First-principles data

Crystal  Symmetry  System  Method  Remark  Energy of substitution [eV]
LaIr2CoAl4  R-3m  Fe substituting for Ir, 1 in 8  DFT (r2SCAN)  -  2.6
In7As5Sb2  I-4m2  Sn substituting for In (site 4 of 4), 1 in 14  BEEF-vdW  -  0.6
SrIrZnO5  C2/c, #15  copper-on-zinc substitution, substitution level 1/4  BEEF-vdW  doubtful: it includes the strain energy of another functional's geometry  1.7
MgSc2SnO6  R3, #146  copper-on-magnesium substitution, substitution level 1/4  PET-OMat-S (machine-learned potential)  -  5.1
Pd2NiAg3Sn2  Pm, #6  gold-on-palladium substitution (site 2 of 2), substitution level 1/8  vdW-DF-cx  doubtful: it includes the strain energy of another functional's geometry  0.5
θ-Al2O3  C2/m  Rh substituting for Al (6-fold site), 1 in 24  PET-MAD-S 1.6 (machine-learned potential)  -  6.4
SnGeTe2  Cm  In substituting for Sn (site 3 of 4), 1 in 12  DFT (PBEsol)  -  0.1
FeGaGe  Fddd  Si substituting for Ge, 1 in 12  hybrid DFT (HSE06)  doubtful: it includes the strain energy of another functional's geometry  -0.1